Simulation summary

compound  system  theory  remark  result
As on Si's site near the interface of Si4O5N2 on Si(001)  1.6 Å into the amorphous Si4O5N2 from interface 2, at a site bonded to 1 N + 3 O, Fermi level at the VBM of Si, against grey As and Si  r²SCAN  one site in one model; includes a wider rearrangement of the stack; not converged with the cell's size; not checked against measurements  formation energy of the defect with charge q = +1 4.40 eV
N adatom on Cp-covered Rh(111) (1.9 Cp nm⁻²)  1.57 nm² cell  rev-vdW-DF2  this method missed its lab check on clean surfaces  ΔE_form (ref. NH3(g) and H2(g)) 0.37 eV
O-vacancy defect near the interface of an amorphous La2O3 film on amorphous HfO2  5.4 Å into the amorphous HfO2 from interface 1, at a site bonded to 3 Hf, Fermi level at the VBM of amorphous La2O3, against O2 molecules  HSE  one site in one model; not converged with the cell's size; not checked against measurements  formation energy of the defect with charge q = +1 2.38 eV
SiH3SiHSiH3 on Si-terminated NbSi2(10-12) with 5.2 I atoms per nm² preadsorbed  1.53 nm² cell  optB88-vdW//rev-vdW-DF2  the same calculation in rev-vdW-DF2 missed its lab check on clean surfaces; the surface itself rearranges; the layer rearranges into a higher form than its reference, and a lower one may exist  ΔE_form (ref. SiH4(g) and H2(g)) -0.64 eV
cyclo-CCHCHCH(O)CHCH adsorption structure on Ir(100)  -  rev-vdW-DF2  this method missed its lab check  ΔE_form with H2O, CH4 and H2 gases as the energy reference 5.30 eV
an O vacancy near the interface of amorphous Al2O3 on SnO(001)  1.5 Å into the amorphous Al2O3 from interface 2, at a site bonded to 3 Al, Fermi level at the VBM of SnO, against O2 molecules  HSE06+D3(BJ)  one site in one model; a lower structure may be missing; not checked against measurements  formation energy of the defect with charge q = +2 7.25 eV
SiH3 adsorbed on Ru/Si-terminated CsCl-type RuSi(110) precovered with 14.4 Si per nm²  0.97 nm² cell  r²SCAN+rVV10//rev-vdW-DF2  the same calculation in rev-vdW-DF2 missed its lab check on clean surfaces; the surface itself rearranges  ΔE_form (ref. SiH4(g) and H2(g)) -0.40 eV; E_ads − E_ads(clean surface), positive if weaker 1.06 eV
CH3O on I/Mo(321) at an I precoverage of 6.3 atoms/nm²  1.11 nm² cell  r²SCAN+rVV10//rev-vdW-DF2  the same calculation in rev-vdW-DF2 missed its lab check on clean surfaces  ΔE_form with CH4, H2O and H2 gases as the energy reference -0.25 eV; E_ads − E_ads(clean surface), positive if weaker 0.64 eV
interstitial O in amorphous InGaZnO4 (cooling rate of 3 × 10¹² K/s)  at a site where it rests at charge 0 as a peroxide ion, with O bonded to Zn at 2.08 Å, Ga at 2.20 Å, Zn at 2.21 Å, and O bonded to Ga at 1.93 Å, In at 2.20 Å, Fermi level at the conduction band minimum, against ½O2  DD-PBE0  a learned potential made the glass; not checked against measurements, and a related check on crystals missed; one site in one model; includes a lasting rearrangement of the glass  formation energy at charge -2 -2.18 eV
interstitial H in the near-interface region of the HfO2/GaN(0001) system  1.3 Å into the amorphous HfO2 from interface 1, the Ga face, (0001), of GaN against HfO2, bonded to 1 O at charge +1, bonded to 2 Hf at charge -1, Fermi level at the VBM of GaN, against H2 molecules  HSE  one site in one model; includes a wider rearrangement of the stack; not converged with the cell's size; not checked against measurements  formation energy of the defect with charge q = -1 3.19 eV
Al(CH3CH(CH2)CH3)(Me-amd) adsorbed on Al/Cu-terminated η2-CuAl(001) (axes b < c < a)  Me-amd: N,N'-dimethylacetamidinate  optB88-vdW//rev-vdW-DF2  the same calculation in rev-vdW-DF2 missed its lab check  formation energy relative to Al(s), CH4(g), NH3(g) and H2(g) 3.27 eV
single arsenic vacancy near the interface of fully strained Al0.25Ga0.75As on (001)-oriented GaAs  0.7 Å into the GaAs from interface 1, at a site bonded to 4 Ga, Fermi level at the VBM of GaAs, against grey As  HSE  one site in one model; the defect moves or rebonds away from this site; not converged with the cell's size; not checked against measurements  formation energy of the defect with charge q = -2 5.56 eV; formation energy of the defect with charge q = -3 6.29 eV
HCO adsorbed on Ru(0001) precovered with 1.3 hfac per nm²  1.59 nm² cell, hfac: hexafluoroacetylacetonate  RPBE//rev-vdW-DF2  the same calculation in rev-vdW-DF2 missed its lab check on clean surfaces  ΔE_form with CH4, H2O and H2 gases as the energy reference 1.89 eV
O at an interstitial site near the interface between (11-20)-oriented 4H-SiC and its SiO2 overlayer  1.7 Å into the 4H-SiC from interface 2, bonded to 3 Si at charge +2, bonded to 1 C + 1 Si at charge -2, Fermi level at the VBM of 4H-SiC, against O2 molecules  HSE  one site in one model; includes a wider rearrangement of the stack; the defect moves or rebonds away from this site; not checked against measurements  formation energy of the defect with charge q = +1 -1.64 eV
H_i near the interfaces of the ZrO2/SiO2/Si(001) stack  1.4 Å into the amorphous SiO2 from interface 2, the first interface of SiO2 with ZrO2, bonded to 1 O at charge +1, bonded to 3 Zr at charge -1, Fermi level at the VBM of Si, against H2 molecules  r²SCAN  one site in one model; not checked against measurements  formation energy of the defect with charge q = +1 0.10 eV
atomic H adsorbed on Al/Ni-terminated NiAl(110) precovered with 1.2 iPr-dad per nm²  1.64 nm² cell, iPr-dad: 1,4-diisopropyl-1,4-diazabutadiene  rev-vdW-DF2  this method missed its lab check on clean surfaces  formation energy relative to H2(g) -0.30 eV